Compound & Symmetry & Method & r²SCAN bandgap excluding SOC [eV] & experimental value \\
\hline
LiYPtGe & F-43m & r2SCAN meta-GGA & 0.78 & - \\
monoclinic C10H19N2O4P & No. 4 & r2SCAN meta-GGA & 5.18 & - \\
monoclinic K2GeSe2S & No. 12 & r2SCAN meta-GGA & 2.14 & - \\
triclinic C14H6CrO6S & No. 2 & r2SCAN meta-GGA & 1.60 & - \\
triclinic C17H13AgClN3O4S & No. 2 & r2SCAN meta-GGA & 1.68 & - \\
monoclinic C11H14N2O5 & No. 4 & r2SCAN meta-GGA & 3.87 & - \\
cubic Mg3Si6P8 & No. 212 & r2SCAN meta-GGA & 2.23 & - \\
monoclinic molybdic oxide (MoO3) & No. 7 & r2SCAN meta-GGA & 1.56 & MoO3 (α, orthorhombic): band gap = 3.0 eV (bulk, approximate value) \\
rhombohedral KAcS2 & No. 166 & r2SCAN meta-GGA & 3.23 & - \\
triclinic C28H18N6 & No. 2 & r2SCAN meta-GGA & 0.28 & - \\
KTl2In3Br6 & C2/m & r2SCAN meta-GGA & 2.09 & - \\
wurtzite-stannite Ag2HgSnS4 & - & r2SCAN meta-GGA & 0.39 & band gap = 1.32 eV (wurtzite-stannite) \\
monoclinic Sr4AsSe2I & No. 10 & r2SCAN meta-GGA & 0.86 & - \\
orthorhombic TaRhS4 & No. 31 & r2SCAN meta-GGA & 0.53 & - \\
triclinic C14H15Cl2N3Zn & No. 2 & r2SCAN meta-GGA & 1.44 & - \\
monoclinic SrYbI4 & No. 10 & r2SCAN meta-GGA & 0.89 & - \\
C12H21BrO3 & P-1 & r2SCAN meta-GGA & 4.84 & - \\
rhombohedral K2ScIO6 & No. 166 & r2SCAN meta-GGA & 2.71 & - \\
triclinic C2H12Cl2N8O10Sr & No. 2 & r2SCAN meta-GGA & 5.34 & - \\
C9H19ClN2O2S2Si & Pc & r2SCAN meta-GGA & 3.85 & - \\
monoclinic Ca2LaPaBi4 & No. 10 & r2SCAN meta-GGA & 0.45 & - \\
orthorhombic CsLi2As & No. 59 & r2SCAN meta-GGA & 1.21 & - \\
monoclinic K2SrZn2O4 & No. 12 & r2SCAN meta-GGA & 2.47 & - \\
triclinic K2ScHBr6 & No. 2 & r2SCAN meta-GGA & 3.51 & - \\
monoclinic LaZrF7 & No. 4 & r2SCAN meta-GGA & 7.03 & - \\
rhombohedral ordered Cs0.5Rb0.375K0.125Br & No. 166 & r2SCAN meta-GGA & 4.97 & - \\
trigonal Na2CeN2 & No. 164 & r2SCAN meta-GGA & 1.52 & - \\
triclinic C32H32Br2N4Pd & No. 2 & r2SCAN meta-GGA & 2.51 & - \\
tetragonal SrHfN2 & No. 122 & r2SCAN meta-GGA & 2.70 & - \\
triclinic C15H7NO3S & No. 2 & r2SCAN meta-GGA & 1.80 & - \\
monoclinic TlBiW2O8 & No. 15 & r2SCAN meta-GGA & 3.02 & - \\
rhombohedral (CS2)(S12) & No. 166 & r2SCAN meta-GGA & 2.56 & - \\